Within r2SCAN+rVV10, the etch step (*O)3SiF + HF(g) + HF(g) → (*O)2SiF2 + *OH + HF(g) (HF breaking the Si-O back bond, with a second HF as the proton's relay) on amorphous SiO2 with 4.1 OH per nm² (at a site where one Si atom starts bonded to F at 1.59, O at 1.60, O at 1.62, O at 1.63 Å, 1.45 nm² cell) (remark: this method missed its lab check on barriers; a higher saddle may lie on the way; one patch of a glass that a learned potential made; one site of one small amorphous model; the reference surface relaxed to a lower form; the surface is metastable, as it has a lower form) is found to have an activation barrier relative to the adsorbed state of 1.06 eV, a saddle-point energy relative to the separated reactants of -0.16 eV and a reverse barrier from the adsorbed products of 1.45 eV.